Crystal  Symmetry  Case  Theory  Result  measured
CrCuP₂S₆  P2₁/c  -  r2SCAN+DMFT at 600 K with no U on the anions  photon energy at which an insulator's DMFT absorption coefficient reaches 5 μm⁻¹ 1.8 eV; DMFT-calculated solar absorptivity of the insulator at a film thickness of 200 nm 47 %; DMFT absorption coefficient at 633 nm 7.3 per μm; DMFT reflectance at 633 nm 29 %; paramagnetic-phase gap from DMFT optics 1.5 eV  -
Cd₆I₃InSb₄(210) slab  Fm3̄m  -  r2SCAN+rVV10  surface formation energy 0.23 J/m²  -
OTi₃  R3̄c  -  r2SCAN  rms group velocity of electrons at the Fermi energy 2.23 10⁵ m/s; ħω_p,a 1.72 eV; unscreened plasma frequency along b 1.72 eV; plasma frequency ω_p along c 2.48 eV  -
LiO₃Ti₂  P4/mmm  -  r2SCAN  density 3.86 g/cm3; energy relative to competing phases 191 meV atom⁻¹; cohesive energy per atom 5.90 eV/atom; Fermi-level density of states 0.26 per eV per atom  -
FNO₂  Fmm2  -  r2SCAN+rVV10  total magnetic moment per atom 0.00 μB/atom  -
orthorhombic InS  -  -  HSEsol  computed electronic band gap 2.04 eV  band gap = 2.07 eV (β, orthorhombic, indirect)
Al₄GaNb  P6₃22  -  r2SCAN  G-modulus 57.1 GPa; Young modulus 147 GPa  -
O₄Pt₃Zn  P2/m  -  r2SCAN  electrical resistivity of a square nanowire 8 nm wide at room temperature (r2SCAN) 11.7 micro-ohm cm  -
GaI₇S  Pc  -  HSEsol  mean atomic volume 42.6 Å³ per atom  -
Zr2S  P63/mmc  -  r2SCAN  mean interband contribution to Im ε between 800 and 2500 nm 19.6; average C_abs/V of a small sphere in water (λ = 700–1350 nm) 4.1 μm² per μm³; average C_abs/V of a small sphere in water (λ = 400–700 nm) 16.6 μm² per μm³  -
TiSi39C40  Pm  wavelength: 355, thickness: 2000, diameter: 80, bias: 5, gap: HSE06, bands: semilocal  AMSET (on r2SCAN's bands)  electron drift mobility in the photodiode 1304.1 cm²/Vs; hole drift mobility in the photodiode 237.0 cm²/Vs  -
AsTe₂Zr₂  R3̄m  -  r2SCAN+D4  bulk modulus K 39 GPa  -